compound  case  functional  remark  result
amorphous TiO2 with 4.1 OH per nm²  reaction BuPO3H2* → BuPO3H2 at a full inhibitor layer of butylphosphonic acid (bound by BuPO3H2 + OH* → PC4H10O3* + H2O; 3.4 per nm²), 1.46 nm² cell  transition-state theory on ωB97M-V//r2SCAN+rVV10  r2SCAN+rVV10 missed its lab check on layers' densities and losses; one patch of a glass that a learned potential made; with estimated vibrations  Arrhenius desorption energy E$_{des}$ of the gaseous product, T = 250 °C 1.43 eV; log10 of the rate coefficient for desorption of the gaseous product in s⁻¹ at 250 °C 5.9
hydroxylated α-cristobalite SiO$_{2}$(101) (4.9 single silanols/nm²)  reaction O-H* + MoOCl4 → O-MoOCl3* + HCl, 1.63 nm² cell, gas at 10 Pa  transition-state theory on ωB97M-V//r2SCAN+rVV10  not checked against measurements  Arrhenius desorption energy E$_{des}$ of the gaseous product, T = 250 °C 0.37 eV; log10 of the rate coefficient for desorption of the gaseous product in s⁻¹ at 250 °C 12.4
NH$_{2}$/NH-terminated amorphous Si$_{3}$N$_{4}$ (4.3 NH$_{2}$/nm², 4.3 NH/nm²)  reaction N-H* + HfCp2Me2 → N-Hf(C5H5)2Me* + CH4 (HfCp2Me2 = bis(cyclopentadienyl)dimethylhafnium), 1.16 nm² cell, gas at 10 Pa  transition-state theory on rev-vdW-DF2//r2SCAN+rVV10  not checked against measurements; its edge-sharing tetrahedra may be unusually reactive; one patch of a glass that a learned potential made; the slab has a lower form  Arrhenius desorption energy E$_{des}$ of the gaseous product, T = 250 °C 0.06 eV; log10 of the rate coefficient for desorption of the gaseous product in s⁻¹ at 250 °C 12.9
amorphous Al2O3 with 7.2 OH per nm²  reaction [C8H17S]* + MoO2Cl2 → Cl* + [C8H17S]MoO2Cl at a full inhibitor layer of 1-octanethiol (bound by OctSH + OH* → C8H17S* + H2O; 4.5 per nm²), less one molecule per cell,, 1.11 nm² cell, gas at 10 Pa  transition-state theory on r2SCAN+rVV10  not checked against measurements; one patch of a glass that a learned potential made; the slab has a lower form; with estimated vibrations  Arrhenius desorption energy E$_{des}$ of the gaseous product, T = 400 °C 1.14 eV; log10(ν$_{des}$ / s⁻¹) of the gaseous product at 400 °C 19.4; log10 of the rate coefficient for desorption of the gaseous product in s⁻¹ at 400 °C 10.9
wurtzite CoO(0001) with 5.7 bridging OH per nm² (a model of native cobalt oxide)  reaction C5H7O2* + H2O → Hacac + OH* at a full inhibitor layer of acetylacetone (enol) (bound by Hacac + OH* → C5H7O2* + H2O; 2.8 per nm²), 1.40 nm² cell, gas at 10 Pa  transition-state theory on r2SCAN+rVV10  this method missed its lab check on layers' densities and losses  Arrhenius desorption energy E$_{des}$ of the gaseous product, T = 250 °C 0.61 eV; log10(ν$_{des}$ / s⁻¹) of the gaseous product at 250 °C 18.5; log10 of the rate coefficient for desorption of the gaseous product in s⁻¹ at 250 °C 12.5
OH-terminated amorphous Ta$_{2}$O$_{5}$ (4.7 OH nm⁻²)  reaction O-H* + HfCp2Me2 → O-Hf(C5H5)2Me* + CH4 (HfCp2Me2 = bis(cyclopentadienyl)dimethylhafnium), 1.27 nm² cell, gas at 10 Pa  transition-state theory on r2SCAN+rVV10  not checked against measurements; one patch of a glass that a learned potential made; the slab has a lower form  Arrhenius desorption energy E$_{des}$ of the gaseous product, T = 250 °C 0.13 eV; log10(ν$_{des}$ / s⁻¹) of the gaseous product at 250 °C 13.1; log10 of the rate coefficient for desorption of the gaseous product in s⁻¹ at 250 °C 11.8
amorphous HfO2 with 6.7 OH per nm²  reaction O-H* + SiMe3(NEt2) → O-SiMe3* + HNEt2 (SiMe3(NEt2) = (diethylamino)trimethylsilane), 1.19 nm² cell, gas at 10 Pa  transition-state theory on ωB97M-V//r2SCAN+rVV10  not checked against measurements; one patch of a glass that a learned potential made  Arrhenius desorption energy E$_{des}$ of the gaseous product, T = 250 °C 0.56 eV; log10 of the rate coefficient for desorption of the gaseous product in s⁻¹ at 250 °C 11.6
bare Ru(0001)  reaction [C4H10O3P]H* + Hf(NEtMe)4 → [C4H10O3P]Hf(NEtMe)3* + HNEtMe (Hf(NEtMe)4 = tetrakis(ethylmethylamido)hafnium) at a full inhibitor layer of butylphosphonic acid (bound by BuPO3H2 → PC4H10O3* + ½ H2; 5.7 per nm²), less one molecule per cell,, 1.57 nm² cell, gas at 10 Pa  transition-state theory on optB88-vdW//r2SCAN+rVV10  not checked against measurements; a chelated product may be lower; a product has no bond to the surface, and might desorb; the reference layer relaxed to a lower form; the separated products may be too high; with estimated vibrations  Arrhenius desorption energy E$_{des}$ of the gaseous product, T = 250 °C 1.08 eV; log10 of the rate coefficient for desorption of the gaseous product in s⁻¹ at 250 °C 5.7